Computed values

We ran RPBE on C diffusion along the Σ3 (111)[1-10] symmetric tilt grain boundary in fcc Cu (remark: the same calculation in r2SCAN missed its lab check) and found that its interstitial C migration energy along [1-10] is 0.90 eV and its interstitial C migration energy along [11-2] is 0.90 eV.
We ran DFT-r2SCAN on grain-boundary diffusion of C in the bcc Mo Σ13 (510)[001] symmetric tilt boundary (remark: this method missed its lab check) and found that its interstitial C migration energy along [001] is 1.56 eV and its interstitial C migration energy along [1-50] is 3.11 eV.